Computed values

PBEsol predicts that RbCoF6 (R-3m) has a bulk modulus B of 16 GPa. LDA predicts that SbSeY2 (P4/mmm, #123) has a bulk modulus B of 79 GPa. PET-OMat-S (machine-learned potential) predicts that Ta2NbRh (P4/mmm) has a bulk modulus B of 206 GPa. PET-OMat-S (machine-learned potential) gives ordered ScSe0.5Te0.5 (R3m, #160) a bulk modulus B of 68 GPa. PET-OMAD-S (machine-learned potential) predicts that TiLiB (Cmcm) has a bulk modulus B of 61 GPa. PBEsol gives Cu2PSe4 (I-42m, #121) a bulk modulus B of 39 GPa. PBEsol predicts that CsP2RbSr2 (P4mm, #99) has a bulk modulus B of 21 GPa. PBEsol gives OsZr (R-3m, #166) a bulk modulus B of 227 GPa. PET-OMat-S (machine-learned potential) predicts that Gd3Rb2TlS6 (C2/m) has a bulk modulus B of 42 GPa. SevenNet-l3i5 (machine-learned potential) predicts that Lu3MgY2 (P4/mmm, #123) has a bulk modulus B of 47 GPa. PBEsol gives CdPb5S6 (P-3m1, #164) a bulk modulus B of 64 GPa. PBEsol predicts that Ga4BAs5 (I-4) has a bulk modulus B of 79 GPa.